A surface Mo atom (bonded to 2 O and 10 Mo, and to F of the adsorbate; 1.1 Å below the adsorbate-free surface's top heavy atom; one of 2 alike) beside reacted F2 (split into 2 × F (on Mo)) on p(2×1)-O/Mo(110) (0.5 ML, threefold hollow) (adsorbed at an areal density of 0.89/nm²) was studied in r2SCAN on r2SCAN+rVV10 geometries (remark: other products may be lower), where its Bader effective charge of molybdenum in the ground state equals 0.77 e and its q_Bader(Mo) with the core hole (hole charge included) equals 0.31 e.